gas-phase reaction WPhCl5 → WCl5 + Ph
functional: a collision-limit estimate on ωB97M(2)//PBE0-D3(BJ)
remark: not checked against measurements; spin-orbit coupling is treated only roughly
maximum possible log10 k∞ at 200 °C, k∞ in s⁻¹: 2.9
maximum possible log10 k∞ at 300 °C, k∞ in s⁻¹: 5.7
maximum possible log10 k∞ at 400 °C, k∞ in s⁻¹: 7.7